Calculated properties

| formula | case | theory | remark | result |
|---|---|---|---|---|
| ZnO:Y (P6_3mc, N_Y = 5.9×10²⁰ cm⁻³, substitutional on 1.39% of the Zn sublattice) | periodic dopants in the neutral charge state, lattice vectors of the r2SCAN-relaxed undoped host, spin-orbit effects omitted | r2SCAN meta-GGA | not checked against measurements | folding-corrected band slope dE/dk at the Fermi surface relative to the undoped band's 1; Fermi-surface spectral weight of the unfolded band 98 %; Y contribution to the band at the Fermi level 0.7 %; projected weight of the undoped band on the atom to be replaced, at the Fermi surface 0.6 % |
| 2H-MoTe<sub>2</sub>:As (P63/mmc, 6.25% Te-site substitution, [As] = 1.6×10²¹ cm⁻³) | non-SOC calculation, bulk layered phase, ordered array of charge-neutral dopants, undoped lattice constants from r2SCAN+rVV10 | HSE06 on r2SCAN+rVV10 geometries | not checked against measurements; its carriers are neither clearly free nor bound | normalized valence-band group velocity (to the undoped band), corrected for dopant-superlattice folding, at the one-hole-per-dopant level 1.04; spectral weight retained by the unfolded valence band at the level one hole per dopant would reach 63 %; As-projected weight of the valence band at the energy reached by one hole per dopant 3.1 %; fraction of undoped valence-band states on the atom that the dopant replaces, at E<sub>F</sub> for one hole per dopant 1.1 % |